First-principles data

[HISS] an O vacancy near the interface of amorphous Al2O3 on ZnO(11-20), 5.3 Å into the amorphous Al2O3 from interface 1, at a site bonded to 3 Al (remark: one site in one model; a metastable level in HSE06; not converged with the cell's size; the same calculation in HSE06 missed its lab check): +1/0 CTL relative to the ZnO VBM = 3.36 eV